Crystal & Symmetry & System & Method & Density of states within about 0.2 eV of the Fermi energy [states/eV per atom] \\
\hline
monoclinic ordered TiSi0.5Ge0.5 & C2/m & -0.5% (100) biaxial strain & WC & 0.561 \\
LaRu2Ga & Cmcm & - & OFR2 & 0.780 \\